First-principles data

Cl substituted on the Cu sublattice at the Al-terminated θ-CuAl2(001) ‖ O-terminated α-quartz SiO2(0001) coincidence interface (1.08 nm² of interface per solute atom, surface cell ratio 3:5, relative rotation 15°, residual SiO2 strain 3.5% / -0.4%) was studied in GGA-PBEsol (remark: not checked against measurements; an idealized interface, with no sites tried inside the SiO2; the partner has distorted; a lower structure may exist; the solute relaxes over 1 Å off that site), where its segregation energy from its most stable form, off the lattice sites beside an empty Cu site, in bulk CuAl2 (negative if bound) (most stable site) equals -3.08 eV.